| Crystal | Symmetry | Case | Method | Strain energy [meV per atom] | Half-trace of the in-plane stress tensor (compression negative) [GPa] |
|---|---|---|---|---|---|
| Ti3TaC3 (titanium tantalum carbide) | Cmcm | biaxially strained by +1.6% in the (010) plane | PET-MAD-S 1.6 (machine-learned potential) | 7.241 | 6.140 |